[MS0] tetragonal MgPd4Si3Sr2 (P-4m2), point defect Si_{i}⁰, 40-atom supercell, referenced to the pure elements (remark: doubtful: it includes the strain energy of another functional's geometry): E_f = 1.56 eV
[PET-OMat-S (machine-learned potential)] trigonal S3Se3Sn2Ta (P3m1), point defect V_{Ta}⁰, 36-atom supercell, referenced to the pure elements (remark: doubtful: it includes the strain energy of another functional's geometry): E_f = 3.00 eV
[SCAN+rVV10] monoclinic Pb5SSe3Te (Cm), point defect V_{Se}⁰ (site 2 of 3), 30-atom supercell, referenced to the pure elements (remark: doubtful: it includes the strain energy of another functional's geometry): E_f = 2.31 eV
[r²SCAN+rVV10] monoclinic K3NaSn2Zn2 (Pm), point defect V_{K}⁰ (site 2 of 3), 32-atom supercell, referenced to the pure elements (remark: doubtful: it includes the strain energy of another functional's geometry): E_f = 1.47 eV
[rVV10] monoclinic Hf4Se10Zr (C2/m), point defect V_{Hf}⁰ (site 2 of 2), 45-atom supercell, referenced to the pure elements (remark: doubtful: the cell, or its vacuum, may be too small for this result): E_f = 6.09 eV
[r²SCAN] monoclinic AgLa2Si (P2_1/m), point defect La_{Ag}⁰, 32-atom supercell, referenced to the pure elements: E_f = 0.65 eV
[HSE06] trigonal Se2TeZn3 (P3m1), point defect Te_{i}⁰, 48-atom supercell, referenced to the pure elements (remark: doubtful: it includes the strain energy of another functional's geometry): E_f = 3.49 eV
[HSE06] tetragonal AsBr5Cs2 (I4mm), point defect V_{Br}⁰ (site 2 of 2), 32-atom supercell, referenced to the pure elements (remark: doubtful: it includes the strain energy of another functional's geometry): E_f = 1.52 eV
[rMS-RPBEl] hexagonal AuC2SiV4 (P-6m2), neutral vanadium on the Au site, 32-atom supercell, referenced to the pure elements (remark: doubtful: it includes the strain energy of another functional's geometry): E_f = 0.08 eV
[PBEsol] Hf2Nb2VC5 (R-3m), neutral V vacancy, 40-atom cell, from the pure elements: E_f = 5.22 eV
[HSE06] orthorhombic Co2NiRb2S4 (Fmmm), point defect Ni_{Co}⁰, 36-atom supercell, referenced to the pure elements (remark: doubtful: it includes the strain energy of another functional's geometry): E_f = -0.20 eV
[PBEsol] monoclinic CGe5Sn2 (Pm), point defect V_{Ge}⁰ (site 4 of 5), 32-atom supercell, referenced to the pure elements (remark: doubtful: a label or description may not fit the structure that was computed): E_f = 0.15 eV
[PBEsol] monoclinic Al8LaSc3 (Cm), point defect La_{Sc}⁰ (next to 12 Al and 4 Sc), 36-atom supercell, referenced to the pure elements: E_f = 0.35 eV
[PET-MAD-S 1.6 (machine-learned potential)] monoclinic Ge3Si7Sn2 (Pm), point defect V_{Si}⁰ (site 1 of 7), 24-atom supercell, referenced to the pure elements: E_f = 2.22 eV
[r²SCAN+D3(BJ)] Zr2Ti4MoN7 (P-1), neutral N vacancy (next to 2 Mo and 4 Ti), 42-atom cell, from the pure elements: E_f = 1.40 eV
[r²SCAN+D4] rhombohedral Ga2In2S3Se (R3m), point defect V_{In}⁰ (site 2 of 2), 32-atom supercell, referenced to the pure elements: E_f = 3.07 eV
[r²SCAN+D3(BJ)-ATM] monoclinic Cd4SSe3 (C2/m), point defect H_{i}⁰, 32-atom supercell, referenced to the pure elements (remark: doubtful: it includes the strain energy of another functional's geometry): E_f = 0.72 eV
[HSE06] orthorhombic Al2BaS2Se2 (Cccm), point defect V_{Se}⁰, 42-atom supercell, referenced to the pure elements: E_f = 3.58 eV
[PET-OMat-S (machine-learned potential)] cubic H6OsSr2 (Fm-3m), point defect Os_{i}⁰, 72-atom supercell, referenced to the pure elements: E_f = 3.81 eV
[PET-OMAD-S (machine-learned potential)] tetragonal AgLa2P4Pd3 (P-4m2), point defect Pd_{Ag}⁰, 40-atom supercell, referenced to the pure elements: E_f = -1.02 eV
[PET-OMAD-S (machine-learned potential)] cubic Ir7Nb (Fm-3m), point defect C_{i}⁰, 32-atom cell, Ir-rich growth conditions: E_f = 2.38 eV
[optB86b-vdW] cubic AlCuGe (F-43m), point defect Cu_{Ge}⁰, 24-atom supercell, referenced to the pure elements (remark: doubtful: it includes the strain energy of another functional's geometry): E_f = 0.10 eV
[BEEF-vdW] triclinic GeSi2Sn (P1), point defect Ge_{Si}⁰ (next to 3 Ge and 1 Sn), 32-atom supercell, referenced to the pure elements (remark: doubtful: it includes the strain energy of another functional's geometry): E_f = -0.11 eV
[r²SCAN+rVV10] tetragonal FeGaNbNi (I-4m2), point defect Fe_{Nb}⁰, 32-atom supercell, referenced to the pure elements (remark: doubtful: it includes the strain energy of another functional's geometry): E_f = -0.01 eV